First-principles data

trigonal Co2SiGe2 (P-3m1, trigonal), on the lattice of Co2GaGe2 by HSE12s+SOC -> computed Eg 0.00 eV
antiperovskite Sr3PbO (Pm-3m, cubic), +2% biaxial strain in the (110) plane by HISS+SOC (remark: doubtful: so small a gap may close between the k-points) -> computed Eg 0.03 eV